Computed values

formula	symmetry	functional	span between the two doping limits [eV]
monoclinic InMg<sub>14</sub>LiSeS<sub>15</sub>	Cm	derived from HSE06, and from the study of doping limits (r2SCAN, against HSE06's band edges)	1.41
tetragonal Rb<sub>2</sub>SbH	I4mm	derived from HSE06, and from the study of doping limits (r2SCAN+rVV10, against HSE06's band edges)	0.92
rhombohedral Al<sub>17</sub>P<sub>18</sub>H<sub>3</sub>	R3m	derived from HSE06, and from the study of doping limits (r2SCAN, against HSE06's band edges)	0.57
orthorhombic PtLi<sub>2</sub>S<sub>2</sub>	Cmc2<sub>1</sub>	derived from HSE06, and from the study of doping limits (r2SCAN, against HSE06's band edges)	1.29
NaGaGe2Se6	Cc	derived from HSE06, and from the study of doping limits (r2SCAN+rVV10, against HSE06's band edges)	0.93
triclinic LiSiSe<sub>2</sub>	P-1	derived from HSE06, and from the study of doping limits (r2SCAN, against HSE06's band edges)	1.21
triclinic Al<sub>2</sub>HgTeSe<sub>3</sub>	P1	derived from HSE06, and from the study of doping limits (r2SCAN+rVV10, against HSE06's band edges)	1.20
triclinic Ga<sub>7</sub>InMg<sub>4</sub>Te<sub>16</sub>	P1	derived from HSE06, and from the study of doping limits (r2SCAN, against HSE06's band edges)	0.16
monoclinic Ga<sub>5</sub>LiS<sub>8</sub>	C2	derived from HSE06, and from the study of doping limits (r2SCAN+rVV10, against HSE06's band edges)	1.28
monoclinic Al<sub>2</sub>HgMg<sub>4</sub>Se<sub>8</sub>	P2	derived from HSE06, and from the study of doping limits (r2SCAN, against HSE06's band edges)	0.56
Ag2ZnSiS4	I-4	derived from HSE06, and from the study of doping limits (r2SCAN, against HSE06's band edges)	1.40
rhombohedral AlSiTe	R-3m	derived from HSE06, and from the study of doping limits (r2SCAN+rVV10, against HSE06's band edges)	1.75
tetragonal Ga<sub>5</sub>AgSe<sub>8</sub>	P-4	derived from HSE06, and from the study of doping limits (r2SCAN+rVV10, against HSE06's band edges)	0.56
Zn8P2SeS3Br2	P-4	derived from HSE06, and from the study of doping limits (r2SCAN, against HSE06's band edges)	0.54
monoclinic W<sub>2</sub>ZnSrNa<sub>8</sub>N<sub>8</sub>	C2	derived from HSE06, and from the study of doping limits (r2SCAN, against HSE06's band edges)	0.57
tetragonal Be<sub>4</sub>PTe<sub>2</sub>I	I-42m	derived from HSE06, and from the study of doping limits (r2SCAN+rVV10, against HSE06's band edges)	0.49
trigonal LaLiTe<sub>2</sub>	P3m1	derived from HSE06, and from the study of doping limits (r2SCAN+rVV10, against HSE06's band edges)	1.22
monoclinic TiZrZn<sub>2</sub>N<sub>4</sub>	Pc	derived from HSE06, and from the study of doping limits (r2SCAN, against HSE06's band edges)	0.60
rhombohedral Al<sub>2</sub>MgTe<sub>2</sub>Se<sub>2</sub>	R-3m	derived from HSE06+D3, and from the study of doping limits (r2SCAN+rVV10, against HSE06's band edges)	1.33
CaHgSe2	Pnnm	derived from HSE06, and from the study of doping limits (r2SCAN, against HSE06's band edges)	2.02
tetragonal SnCdLi<sub>2</sub>Se<sub>4</sub>	I-42m	derived from HSE06, and from the study of doping limits (r2SCAN+rVV10, against HSE06's band edges)	1.15
orthorhombic Ca<sub>2</sub>Tl<sub>2</sub>O<sub>5</sub>	Cmc2<sub>1</sub>	derived from HSE06, and from the study of doping limits (r2SCAN, against HSE06's band edges)	0.69
monoclinic SnSr<sub>2</sub>Se<sub>3</sub>	C2/m	derived from HSE06, and from the study of doping limits (r2SCAN+rVV10, against HSE06's band edges)	0.92
monoclinic Al<sub>6</sub>Zn<sub>3</sub>SiP<sub>4</sub>Se<sub>8</sub>	P2	derived from HSE06, and from the study of doping limits (r2SCAN, against HSE06's band edges)	0.56